With r2SCAN with HSE06 band edges, we obtain for a Ba substitutional on K (BaK) in moskvinite KNa2YSi6O15 (remark: further charges may be stable) a number of unpaired electrons in the +1 charge state of 0.00 and a number of unpaired electrons in the 0 charge state of 1.